Simulation summary

Crystal  Case  Theory  Remark  Result
exchange reaction BBr(CH2CH3)2(g) + Zn(C2H5)2(g) → B(CH2CH3)3(g) + Zn(C2H5)Br(g)  -  PBE0-D3(BJ)//ωB97X-D3(BJ)  not checked against measurements  298 K activation enthalpy for the singlet channel measured from the separated-reactant asymptote -5.0 kJ mol⁻¹
silanol-terminated SiO2 (α-cristobalite, (101) face) with 4.9 single ≡Si–OH sites per nm²  O atom (in C4H10O2Sb; bonded to C and Sb) of the adsorbed product of the step O-H* + Sb(OEt)3 → O-Sb(OEt)2* + EtOH, coverage 0.61 × 10¹⁴ cm⁻²  HSE06 ΔSCF on r2SCAN+rVV10 geometries  not checked against measurements; the product may have lower forms; less sure, as electrons probably drifted into a level that the hole pulls down  core-level O 1s binding-energy shift (relative to O bonded to C and Sb in gaseous Sb(OEt)3) -0.13 eV
extra C atom at an interstitial site near the amorphous HfO2/amorphous In3GaZn2O8 interface  0.9 Å into the amorphous In3GaZn2O8 from interface 2, bonded to 3 O at charge +4, bonded to 1 In + 2 O at charge +2  DFT-HSE06  one site in one model; shallow levels aren't counted; includes a wider rearrangement of the stack; its depth differs with its charge  stable charge state q for any E_F in the a-In3GaZn2O8 gap 4 e
AlN (aluminum nitride)  Y_Al-Hf_Al associate, charge 0, spin 1/2, about C1 symmetry, nucleus: Al with 4 N at 1.87 to 1.89 Å, 3.18 Å from the atom with the most spin  PBEsol on HSE06 geometries  -  ²⁷Al quadrupolar coupling constant 1.82 MHz; local spin population from Voronoi analysis 0.007 electrons
GaN(0001) with three of every four top Ga atoms bonded to OH and the fourth to H2O  recoil ejection of Ga(OH) from the surface, single trajectory, recoil energy 11.01 eV, whole Ga(OH) group kicked along the outward surface normal, 3 Ga–N bonds to the surface, group's Ga atom 2.34 Å below the topmost atom, 1.05 nm² cell, 0 K  r2SCAN molecular dynamics  -  change in Ga(OH) height from 0 to 151.3 fs 3.51 Å; change in Ga(OH) height from 0 to 193.3 fs 4.00 Å
Si0.5Ge0.5(100)-(2×1), with one Cl on each dimer atom  etch step H(g) → H (on the site's neighbour Si), with the surface's Si-Si parted (the first reaction of H• near the Ge-Si back bond of (*Ge)(*Si)(*SiCl)GeCl), near the site: one Si that starts bonded to Si at 2.35, Si at 2.37, Si at 2.38 and Ge at 2.41 Å, 1.22 nm² cell  HSE06-D3(BJ)//r2SCAN+rVV10 with a ωB97M-V cluster correction  r2SCAN+rVV10 missed its lab check on barriers; another bond may react more easily; one random arrangement of the alloy; semilocal DFT tends to lower or remove radicals' barriers; the saddle may be that of another motion  E(TS) − E(adsorbed reactants) 0.09 eV; E(TS) − E(separated reactants) 0.07 eV; reverse barrier 1.05 eV; largest energy rise from any state to a later one on the reaction profile (overall barrier) 0.09 eV
Nb in the symmetric tilt Σ3(111)/[1-10] GB of fcc Cu  one solute per 0.66 nm² of boundary area  DFT-PBEsol  only its sign in r2SCAN was checked against measurements  change in Griffith work of interfacial separation per solute atom (Rice-Wang, negative if embrittling), solute at the energetically preferred site on either fracture surface -0.04 eV
Si2H6* → 2 SiH3* on Si-precovered Mo(321) (5.4 Si/nm²)  simulation cell of 1.11 nm² in the surface plane  r2SCAN+rVV10//rev-vdW-DF2  the same calculation in rev-vdW-DF2 missed its lab check on clean surfaces' barriers; an adsorbate has partly split; it may split as it lands; the barrier may be far too high, as the top wasn't joined to the reactant; no saddle, as the path falls straight to the products; further bonds break past the saddle  peak energy of the proposed reaction pathway with respect to the adsorbed reactant 0.92 eV